According to DFT-r2SCAN, ZrCuAs2 (I4/mmm) has an average QTAIM charge of Zr of 1.65 e, an average QTAIM charge of Cu of 0.10 e and an average QTAIM charge of As of -0.88 e.